Computed values

crystal; space group; theory; result
SrC2O2N2; No. 161; r²SCAN; "electron Frohlich coupling 8.10; hole Frohlich coupling 11.0; mean longitudinal polar phonon 36 meV"
AlAs3O9; No. 9; r²SCAN; "electron Frohlich coupling 1.92; electron polaron binding 147 meV; electron polaron mass 0.77 m_e; mean longitudinal polar phonon 75 meV"
ZrGeTe4; No. 36; r2SCAN+rVV10 and r2SCAN; "electron Frohlich coupling 0.238; electron polaron binding 3.9 meV; electron polaron mass 0.37 m_e; hole Frohlich coupling 0.276; hole polaron binding 4.6 meV; hole polaron mass 0.41 m_e"
CaSb2F12; No. 5; r2SCAN+rVV10 and r2SCAN; "electron Frohlich coupling 4.21; electron polaron binding 202 meV; electron polaron mass 2.3 m_e; mean longitudinal polar phonon 45 meV"
ZnNa2Br4; No. 62; r2SCAN+rVV10 and r2SCAN; "electron Frohlich coupling 2.14; electron polaron binding 55 meV; electron polaron mass 0.56 m_e; hole Frohlich coupling 4.76; hole polaron binding 127 meV; mean longitudinal polar phonon 25 meV"
CuY3GeSe7; No. 173; r²SCAN; "electron Frohlich coupling 0.958; electron polaron binding 24 meV; electron polaron mass 0.56 m_e; hole Frohlich coupling 1.32; hole polaron binding 33 meV; hole polaron mass 1.1 m_e"
LaI3; No. 63; r2SCAN+rVV10 and r2SCAN; "electron Frohlich coupling 2.84; electron polaron binding 52 meV; electron polaron mass 2.6 m_e; hole Frohlich coupling 2.05; hole polaron binding 38 meV; hole polaron mass 1.1 m_e"
KHTeOF4; No. 4; r²SCAN; "electron Frohlich coupling 6.74; hole Frohlich coupling 19.9; mean longitudinal polar phonon 40 meV"